AM05 run on As4Ga4HgS [R3m, rhombohedral], (11-20) surface plane, 4.0 Å film (remark: doubtful: it includes the strain energy of another functional's geometry) finished: γ_surf = 0.43 J m-2
DFT-HSE06 run on WV2IrO8 [Imm2], Mo substituting for V (site 2 of 2), 1 in 6 finished: substitution energy = 2.39 eV
DFT (LDA) run on GaInSe3 [Cc, monoclinic] (remark: doubtful: it includes the strain energy of another functional's geometry) finished: heat of formation = -0.50 eV/atom
DFT-HSE06 run on PPdSr [P-6m2, hexagonal], (11-20) surface plane, 8.2 Å film finished: computed energy band gap = 0.00 eV
SOGGA run on Fe4ScTa [F-43m, cubic], neutral Fe_{Sc}, 24-atom cell finished: electronic DOS in a window of about ±0.4 eV centered on the Fermi energy = 0.951 states/eV per atom, spin polarization P close to the Fermi level = -16.22 %, net magnetic moment of the simulation cell (spin only) = 29.6 Bohr magnetons, largest atomic spin magnetic moment = 2.776 Bohr magnetons
r²SCAN+SOC run on MoNbW2 [F-43m, cubic], Ta_{W} (next to 4 Mo and 4 W), 1 in 16 finished: substitution energy = -0.20 eV
r²SCAN+rVV10 run on Hf2S7Se3Zr3 [Cm, monoclinic] finished: harmonic average of the effective mass of holes over crystal directions = 0.337 m_0
DFT-r2SCAN run on Ga2In4P3Sb3 [P1, triclinic], neutral V_{Ga} (next to 3 P and 1 Sb), 36-atom cell finished: average nearest-neighbor outward relaxation at the defect site = -0.509 angstrom, maximum host-atom displacement Δr_max = 2.251 angstrom
DFT-r2SCAN run on Hf5O2Zn2Zr [Amm2, orthorhombic] finished: crystal density = 11.68 g/cm^3, ⟨d_NN⟩ = 2.361 angstrom, unit-cell edge length a = 8.770 angstrom, lattice parameter b = 3.363 angstrom, c-axis length = 11.05 angstrom, average bond length from Zr to its 2 closest atoms = 2.289 angstrom
DFT (LDA) run on AuB2CuS4 [P1, triclinic] (remark: doubtful: it includes the strain energy of another functional's geometry) finished: energy of mixing ΔE_mix (reference states: CuBS2 and AuBS2, both in space group P21) = 10.13 meV per atom
DFT-r2SCAN run on AuNb6Rh [Pm-3, cubic], Pd_{Au}, 1 in 4 finished: unit-cell edge length a = 5.177 angstrom, mean distance between the dopant and its 12 nearest neighbours = 2.889 angstrom, change in average atomic volume = -0.314 %
DFT-HSE06 run on Ca2MoN3 [P-1, triclinic], (100) surface plane, 9.8 Å film finished: ionization potential = 3.00 eV
DFT-HSE06 run on V4AlSe8 [F-43m] finished: net magnetization = 0.38 μB per atom
DFT-PBEsol run on RuPdZnGa [F-43m] finished: elastic constant C44 = 106.5 GPa, Hill-averaged Poisson ratio = 0.308, isotropic aggregate V_P = 5.464 km/s, transverse acoustic velocity v_T in polycrystalline form = 2.877 km/s, elastic-constant Debye temperature T_D = 402.4 K
HISS run on lacunar spinel GaSe8V4 [F-43m, cubic], (001) surface plane, 10.0 Å film (remark: doubtful: this k-mesh is coarse for a metal) finished: ionization potential = 6.61 eV
MS-B86bl run on IrNiSi [P4/nmm, tetragonal], neutral Si_{Ni}, 24-atom cell, from the pure elements (remark: doubtful: it includes the strain energy of another functional's geometry) finished: defect formation energy = 0.04 eV
DFT-PBEsol run on TiW3N4 [Imm2], neutral N interstitial, 32-atom cell, from the pure elements finished: defect formation energy = 3.95 eV
DFT-r2SCAN run on Pd3In2S2 [R-3m], O substituting for S, 1 in 8 finished: unit-cell edge length a = 5.781 angstrom, c-axis length = 13.51 angstrom, mean distance between the dopant and its 3 nearest neighbours = 2.160 angstrom, change in average atomic volume = -1.703 %
DFT-PBEsol run on BiFeO3 [R-3, rhombohedral], Sb_{Bi}, 1 in 8 finished: unit-cell edge length a = 5.194 angstrom, c-axis length = 18.46 angstrom, mean distance between the dopant and its 3 nearest neighbours = 1.984 angstrom, change in average atomic volume = 0.985 %
DFT-PBEsol run on Cu3La3Ni [C2/m, monoclinic] finished: electronic DOS in a window of about ±0.4 eV centered on the Fermi energy = 0.763 states/eV per atom, shear modulus (VRH average) = 17.96 GPa, Young's modulus E in the Hill approximation = 49.01 GPa, Hill-averaged Poisson ratio = 0.364, isotropic aggregate V_P = 3.401 km/s, transverse acoustic velocity v_T in polycrystalline form = 1.571 km/s
DD-r²SCANH run on Li5PS [P4/mmm, tetragonal], Ge_{P}, 1 in 8 finished: computed electronic gap between occupied and empty levels = 0.000 eV
DFT-r2SCAN run on CHf2N5Zr4 [Pmmm, orthorhombic] finished: unit-cell edge length a = 3.241 angstrom, lattice parameter b = 4.581 angstrom, c-axis length = 9.758 angstrom
DFT-PBEsol run on CHf3N3Zr3 [Cm, monoclinic], Ta_{Hf} (next to 3 N), 1 in 9 finished: electronic DOS in a window of about ±0.4 eV centered on the Fermi energy = 0.499 states/eV per atom
r²SCAN+D3(BJ) run on Rb2TiCl4Br2 [I4/mmm] finished: computed smallest valence-to-conduction band gap at the same k-point = 2.042 eV
DFT-PBEsol run on AlHf3InTi3 [Pmm2, orthorhombic] finished: computed energy band gap = 0.00 eV
r²SCAN+rVV10 run on MnS6Te2 [C2/m, monoclinic], isolated sheet, 2 layers finished: largest atomic spin magnetic moment = 3.045 Bohr magnetons
DFT-r2SCAN run on HgSnTe4Tl2 [I-42m, tetragonal], (100) surface plane, 12.6 Å film finished: γ_surf = 0.18 J m-2
r²SCAN+D3(BJ)-ATM run on Ga2MgPt2Zn2 [R-3m, rhombohedral], (11-20) surface plane, 6.5 Å film finished: work function φ = 4.45 eV
DFT-r2SCAN run on Al2InPSb2 [P3m1, trigonal], neutral Al_{Sb} (next to 1 Al and 3 In), 54-atom cell finished: average nearest-neighbor outward relaxation at the defect site = -0.140 angstrom, maximum host-atom displacement Δr_max = 0.259 angstrom
PBEsol+SOC run on PuSb [Fm-3m], (001) surface, 12.3 Å film finished: work function φ = 4.09 eV
SevenNet-l3i5 (machine-learned potential) run on HfNi6Sn [P4/mmm, tetragonal], neutral V_{Hf}, 32-atom cell, from the pure elements finished: defect formation energy = 3.85 eV
DFT-PBEsol run on NaBiHf2O6 [C2/m], neutral Na-on-Hf antisite, 30-atom cell, from the pure elements finished: defect formation energy = 7.45 eV